First-principles data

[r2SCAN] Ti₄AgC₃ (P6₃/mmc) (remark: the magnetic order is undecided): site magnetic moment (max.) = 0.05 μ_B, magnetisation μ_0M = 0.03 T, absolute spin polarisation at the Fermi level = 15 %, energy by which FM order is favored over the best competing order = 1 meV per magnetic atom